Relaxed structures from a DFT study of Rh at the coincidence interface of Mo(001) with TiN(001)

They can include metastable forms and reference structures, such as a clean host or a free molecule. Learned potentials proposed many of the starting structures, and made any amorphous part.

A slab (Mo73N36RhTi36), relaxed in r2SCAN with the first 26 atoms held:
146
Lattice="6.3013 6.3013 0 -6.3013 6.3013 0 0 0 35.49" pbc="T T F"
Ti 0.128 2.231 12.841
N -2.032 6.373 12.768
Ti 2.118 4.221 12.874
Ti 0.077 6.375 12.884
Ti -2.03 8.482 12.884
Ti 2.101 8.51 12.869
Ti 0.106 10.506 12.869
Ti -2.035 4.213 12.968
N -4.114 4.291 12.956
N 0.045 4.298 12.969
N 4.235 4.281 12.975
N 2.178 6.338 12.975
Ti -4.191 6.37 12.968
Ti 4.269 6.372 12.971
N 0.043 8.448 12.971
N -4.107 8.45 12.969
N 0.029 0.049 13.082
N -2.054 2.132 13.082
Mo -3.588 4.816 15.112
Mo -0.289 4.812 15.117
Mo 2.977 5.08 15.126
Mo -3.592 8.115 15.117
Mo -0.277 8.128 15.126
Mo -0.518 1.585 15.201
Mo 3.044 7.966 15.172
Mo -0.438 11.449 15.172
N 0.052 2.156 6.527
N -2.043 4.259 6.495
N 2.16 4.264 6.509
N -4.146 6.362 6.495
N 0.057 6.362 6.499
N 4.257 6.362 6.512
N -2.044 8.463 6.499
N 2.162 8.458 6.517
N 0.053 10.567 6.518
Ti 0.056 0.059 6.684
Ti -2.044 2.161 6.684
Ti 2.158 2.158 6.675
Ti -4.143 4.262 6.677
Ti 0.055 4.262 6.675
Ti 4.257 4.261 6.679
Ti -2.044 6.361 6.653
Ti 2.158 6.36 6.679
Ti 0.056 8.46 6.673
N -2.045 6.361 8.646
N 0.056 0.06 8.691
N -2.043 2.16 8.691
Ti 0.06 2.164 8.718
N 2.158 2.157 8.674
N -4.142 4.264 8.68
Ti -2.045 4.257 8.668
N 0.053 4.262 8.674
Ti 2.15 4.254 8.691
N 4.259 4.261 8.679
Ti -4.149 6.361 8.669
Ti 0.061 6.362 8.677
N 2.157 6.362 8.679
Ti 4.259 6.363 8.692
Ti -2.043 8.465 8.676
N 0.055 8.46 8.669
Ti 2.152 8.468 8.702
Ti 0.063 10.557 8.701
Ti 0.039 0.058 10.832
Ti -2.046 2.143 10.834
N 0.057 2.162 10.809
N -2.043 4.249 10.832
Ti -4.121 4.285 10.791
Ti 0.038 4.279 10.782
N 2.156 4.259 10.808
Ti 4.254 4.294 10.809
Ti -2.057 6.348 10.799
N -4.156 6.362 10.831
N 0.064 6.363 10.811
Ti 2.19 6.358 10.807
Ti -4.126 8.443 10.782
N -2.042 8.47 10.811
Ti 0.046 8.452 10.77
N 2.158 8.463 10.813
N 0.058 10.563 10.813
N 4.263 6.367 10.853
Mo 1.241 3.345 16.612
Mo -1.914 6.49 16.562
Mo 1.224 6.497 16.611
Mo -1.907 9.627 16.609
Mo 1.232 9.637 16.624
Mo -1.909 3.364 16.651
Mo -5.04 6.495 16.651
Mo 4.383 6.486 16.805
Mo -3.481 4.923 18.234
Mo -0.338 4.928 18.23
Mo 2.802 4.904 18.234
Mo -3.476 8.066 18.23
Mo -0.344 8.059 18.228
Mo 2.796 8.076 18.247
Mo -0.326 11.2 18.25
Mo -0.324 1.777 18.258
Mo -1.912 3.348 19.801
Mo 1.239 3.341 19.791
Mo -5.055 6.49 19.803
Mo -1.912 6.492 19.769
Mo 1.231 6.488 19.794
Mo -1.915 9.633 19.786
Mo 1.237 9.641 19.808
Mo 4.39 6.489 19.854
Mo -0.338 1.767 21.393
Mo -3.487 4.915 21.381
Mo -0.336 4.917 21.381
Mo 2.811 4.914 21.385
Mo -3.484 8.067 21.383
Mo -0.34 8.063 21.375
Mo 2.814 8.066 21.383
Mo -0.335 11.214 21.389
Mo -1.914 3.338 22.948
Mo 1.238 3.341 22.936
Mo -1.912 6.49 22.945
Mo -1.912 9.641 22.944
Mo -5.065 6.486 22.96
Mo 1.239 6.494 22.968
Mo 4.387 6.49 22.972
Mo 1.238 9.638 22.978
Mo -0.349 1.76 24.537
Mo -3.494 4.9 24.523
Mo -0.34 4.932 24.527
Mo 2.815 4.928 24.525
Mo -3.474 8.059 24.538
Mo -0.33 8.065 24.521
Mo 2.802 8.068 24.518
Mo -0.331 11.202 24.524
Mo -1.923 3.337 26.11
Mo 1.239 3.336 26.069
Mo -5.062 6.472 26.112
Mo -1.922 6.471 26.126
Mo 4.394 6.474 26.137
Mo -1.899 9.638 26.11
Mo 1.237 6.509 26.162
Mo 1.239 9.663 26.188
Mo 3.02 8.019 27.542
Mo -0.363 1.874 27.63
Mo 2.73 4.844 27.597
Mo -3.467 4.886 27.567
Mo -0.259 4.87 27.599
Mo -0.567 7.992 27.553
Mo -3.446 8.168 27.633
Mo -0.358 11.202 27.565
Rh -5.055 6.504 28.813
Mo 1.234 3.314 28.965

A slab (Mo74N36RhTi36), relaxed in r2SCAN with the first 26 atoms held:
147
Lattice="6.3013 6.3013 0 -6.3013 6.3013 0 0 0 35.49" pbc="T T F"
Ti 0.128 2.231 12.841
N -2.032 6.373 12.768
Ti 2.118 4.221 12.874
Ti 0.077 6.375 12.884
Ti -2.03 8.482 12.884
Ti 2.101 8.51 12.869
Ti 0.106 10.506 12.869
Ti -2.035 4.213 12.968
N -4.114 4.291 12.956
N 0.045 4.298 12.969
N 4.235 4.281 12.975
N 2.178 6.338 12.975
Ti -4.191 6.37 12.968
Ti 4.269 6.372 12.971
N 0.043 8.448 12.971
N -4.107 8.45 12.969
N 0.029 0.049 13.082
N -2.054 2.132 13.082
Mo -3.588 4.816 15.112
Mo -0.289 4.812 15.117
Mo 2.977 5.08 15.126
Mo -3.592 8.115 15.117
Mo -0.277 8.128 15.126
Mo -0.518 1.585 15.201
Mo 3.044 7.966 15.172
Mo -0.438 11.449 15.172
Rh -0.001 10.646 4.786
N 0.051 2.156 6.528
N -2.045 4.261 6.494
N 2.162 4.266 6.512
N -4.136 6.374 6.518
N 0.057 6.365 6.497
N 4.243 6.376 6.534
N -2.055 8.456 6.521
N 2.168 8.454 6.54
Ti 0.053 0.093 6.605
Ti -4.114 4.266 6.624
Ti 4.224 4.266 6.605
Ti 0.053 8.435 6.621
Ti -2.053 2.16 6.689
Ti 0.051 4.267 6.686
Ti -2.048 6.367 6.658
Ti 2.16 6.37 6.684
Ti -4.138 8.457 6.678
N 0.061 10.558 6.698
N -2.047 6.364 8.648
N 0.056 0.067 8.667
N -2.047 2.161 8.69
Ti 0.058 2.164 8.727
N -4.14 4.265 8.663
Ti -2.038 4.259 8.676
N 0.055 4.261 8.679
Ti 2.146 4.257 8.699
N 4.251 4.263 8.656
Ti -4.16 6.353 8.672
Ti 0.058 6.36 8.684
N 2.157 6.366 8.68
Ti 4.269 6.354 8.694
N -4.142 8.459 8.673
Ti -2.033 8.478 8.679
N 0.055 8.46 8.653
Ti 2.141 8.479 8.706
Ti 0.053 10.568 8.718
Ti -2.047 2.141 10.83
N 0.057 2.161 10.81
N -2.047 4.249 10.833
Ti -4.116 4.287 10.806
Ti 0.035 4.283 10.767
N 2.158 4.259 10.808
Ti 4.252 4.298 10.827
N -4.157 6.363 10.835
Ti -2.058 6.351 10.798
N 0.064 6.366 10.811
Ti 2.192 6.361 10.806
Ti -4.124 8.441 10.78
Ti 0.045 8.449 10.785
N -2.044 8.473 10.813
N 2.159 8.464 10.816
N 0.056 10.565 10.796
Ti 0.037 0.06 10.852
N 4.262 6.368 10.857
Mo 1.242 3.347 16.615
Mo -1.913 6.492 16.563
Mo 1.223 6.498 16.614
Mo -1.906 9.628 16.611
Mo 1.233 9.636 16.627
Mo -1.909 3.366 16.652
Mo -5.039 6.496 16.653
Mo 4.383 6.488 16.806
Mo -3.48 4.925 18.235
Mo -0.338 4.931 18.23
Mo 2.801 4.907 18.233
Mo -3.475 8.068 18.232
Mo -0.344 8.061 18.228
Mo 2.795 8.079 18.247
Mo -0.325 1.779 18.258
Mo -0.327 11.201 18.25
Mo 1.239 3.344 19.794
Mo -1.911 3.352 19.804
Mo -5.054 6.493 19.801
Mo -1.912 6.495 19.77
Mo 1.231 6.491 19.797
Mo -1.915 9.637 19.789
Mo 1.238 9.644 19.807
Mo 4.39 6.492 19.854
Mo -0.336 1.769 21.393
Mo -3.486 4.918 21.382
Mo -0.337 4.92 21.381
Mo 2.812 4.916 21.385
Mo -3.486 8.068 21.384
Mo -0.341 8.067 21.376
Mo 2.814 8.069 21.384
Mo -0.336 11.217 21.391
Mo 1.238 3.345 22.944
Mo -5.064 6.492 22.945
Mo -1.914 3.342 22.96
Mo -1.912 6.493 22.951
Mo 1.239 6.496 22.978
Mo 4.388 6.493 22.976
Mo -1.912 9.644 22.955
Mo 1.238 9.641 22.98
Mo -0.358 1.769 24.529
Mo -3.484 4.903 24.528
Mo -0.341 4.936 24.527
Mo 2.814 4.931 24.526
Mo -3.464 8.067 24.529
Mo -0.328 8.067 24.511
Mo 2.802 8.069 24.512
Mo -0.34 11.203 24.528
Mo -1.934 3.334 26.143
Mo 1.239 3.354 26.066
Mo -5.063 6.482 26.066
Mo -1.893 6.503 26.14
Mo 4.366 6.503 26.144
Mo -1.89 9.634 26.138
Mo 1.237 6.511 26.177
Mo 1.238 9.626 26.179
Mo -0.467 8.068 27.527
Mo 2.93 8.069 27.524
Mo -0.247 1.771 27.649
Mo -0.27 4.828 27.594
Mo 2.743 4.816 27.595
Mo -3.555 5.012 27.595
Mo -3.573 8.067 27.648
Mo -0.269 11.316 27.596
Mo 1.236 3.359 28.992
Mo -5.062 6.479 28.991
